* 4H(b)-TaSe2, gold-for-tantalum substitution (Au_Ta) (site 2 of 2), 1 of 12 replaced: DFT-r2SCAN density of states N(E) averaged over approximately EF ± 0.4 eV 0.544 states/eV per atom
* rhombohedral KTlCl2 (space group R3m), (11-20) surface plane, 10.8-Å-thick slab: DFT-r2SCAN theoretical electronic band gap 4.15 eV
* tetragonal Cs2VOF5 (space group I4mm), (100) surface plane, 12.4-Å-thick slab: DFT-r2SCAN specific surface energy 0.15 J/m²
* cubic Ti3Mo (space group Fm-3m): WC net magnetization 0.35 μ_B/atom
* K2CdGeSe4, (100) film, roughly 8 angstroms thick, using the ordered phase's crystallographic axes: DFT (LDA) theoretical electronic band gap 1.45 eV
* monoclinic Tl5Cl3Br2 (space group C2/m), oxygen-for-chlorine substitution (O_Cl) (6-fold site), doped with 11.1% oxygen: DFT-r2SCAN lattice constant a 16.42 Å, b lattice parameter 4.412 Å, c lattice constant 11.46 Å, mean dopant–neighbour distance over the 6 closest atoms 2.783 Å, volume change per atom -3.946 %
* orthorhombic CaCdOS (space group Pmm2): DFT-r2SCAN CBM effective mass 0.17 m_0
* monoclinic Zr7TaC4N4 (space group Pm): AM05 density of states N(E) averaged over approximately EF ± 0.4 eV 0.321 states/eV per atom
* monoclinic Cs3TlK4S4 (space group Pm): DFT-PBEsol (remark: doubtful: the cell and its end members may not have kept one structure) energy of mixing ΔE_mix (reference states: CsKS and TlKS, both in space group Pnma) 19.63 meV atom⁻¹
* orthorhombic Mg3Zn2 (space group Immm), (100) surface plane, 8.8-Å-thick slab: DFT-PBEsol specific surface energy 0.93 J/m²
* trigonal HfNb2VN4 (space group P3m1): DFT (LDA) density of states N(E) averaged over approximately EF ± 0.4 eV 0.333 states/eV per atom
* monoclinic BaMoO4 (space group C2/c), calcium-for-molybdenum substitution (Ca_Mo), 1 of 4 replaced: B3LYP (remark: doubtful) theoretical width of the largest electronic gap close to EF 2.919 eV [expt.: undoped BaMoO4 (scheelite, I41/a): optical gap = 4.5 eV (powder, ball-milled 5 h at 500 rpm, crystallite size 24 nm, UV-Vis absorption)]
* Mg3Cd2Zn3Se8 (space group Pm), Ga substituting for Zn (site 2 of 3), 1 in 6: PET-OMat-S (machine-learned potential) ΔE_sub 0.81 eV
* CaTlI3, Pb substituting for Tl in a sheet, 1 in 6: DFT-r2SCAN ΔE_sub 1.43 eV
* tetragonal TaP (space group I41md), neutral nitrogen at an interstitial site (N_i), P-rich environment, 36 atoms per supercell: OFR2 (remark: doubtful: it includes the strain energy of another functional's geometry) E_form 1.17 eV
* monoclinic Hf3VSe6Te2 (space group Pm), sheet, 2 monolayers: TASK workfunction 5.70 eV
* rhombohedral AgCl (space group R3m), (11-20) surface plane, 8.4-Å-thick slab: WC theoretical electronic band gap 1.75 eV [expt.: bulk AgCl (face-centred cubic, Fm-3m): band gap = 3.3 eV]
* orthorhombic GdSi (space group Pnma), (010) surface plane, 7.7-Å-thick slab: PBEsol+U density of states N(E) averaged over approximately EF ± 0.2 eV 0.548 states/eV per atom, electron spin polarization in an energy window around EF 18.32 %, maximum local spin moment 7.022 μB
* O1-NiO2 (space group P-3m1), cobalt-for-nickel substitution (Co_Ni), 1 of 9 replaced: r2SCAN+D3(BJ) lattice constant a 2.776 Å, c lattice constant 4.382 Å, mean dopant–neighbour distance over the 6 closest atoms 1.857 Å, volume change per atom -0.037 %
* tetragonal La2InGa (space group P4/mmm), (110) surface plane, 10.7-Å-thick slab: DFT-HSE06 density of states N(E) averaged over approximately EF ± 0.2 eV 0.598 states/eV per atom
* Ba4La3YTe8 (space group R-3m), neutral La interstitial, 32-atom cell, from the pure elements: DFT-PBEsol E_form 2.84 eV
* InAlTe2 (space group R3m), (11-20) surface, 4.1 Å film: DFT-r2SCAN electron affinity χ 4.54 eV
* tetragonal PtNiCu2 (space group I4/mmm), neutral nickel-on-copper antisite (Ni_Cu), simulation box of 32 atoms: DFT-PBEsol average outward displacement of the defect's nearest neighbors -0.010 Å, largest displacement of a host atom 0.020 Å
* monoclinic Ag4Cu5 (space group Cm), cobalt-for-copper substitution (Co_Cu) (site 2 of 5), 1 of 20 replaced: DFT (LDA) (remark: doubtful: it includes the strain energy of another functional's geometry) ΔE_sub 0.99 eV